Computed values

AuBiIn3Na (Cmcm) by r²SCAN → E_form -0.24 eV/atom
AlSb (Pnnm) by r²SCAN+rVV10 → E_form -0.15 eV/atom; vs measured: AlSb (cubic, F-43m): formation enthalpy = -50.2 kJ/mol (298 K)
Ge4TaTc24 (I-43m), non-spin-polarized by r²SCAN → E_form -0.02 eV/atom
NiPtV (Imm2), non-spin-polarized by r²SCAN → E_form -0.45 eV/atom
cubic perovskite BaO3Os by GGA-PBEsol → E_form -1.77 eV/atom
AsCu2Li4S8Sb (P-4) by r²SCAN → E_form -0.74 eV/atom
Cd15MgSTe31Zn16 (Cm) by HSEsol → E_form -0.57 eV/atom
Ba8O7(O2) (I4/mmm) by r²SCAN → E_form -2.61 eV/atom
Ga5NiSc (P4/mmm) by r²SCAN → E_form -0.47 eV/atom
N13Y11 (P4/mmm) by r²SCAN → E_form -1.74 eV/atom
AlMoSi (Fdd2) by r²SCAN+rVV10 → E_form -0.40 eV/atom
MoNi2O6 (Pbcn) by r²SCAN+U → E_form -1.30 eV/atom